* Ba2MgGe2 (P4/mbm): r²SCAN+rVV10, from the optical spectrum Drude plasma frequency 2.18 eV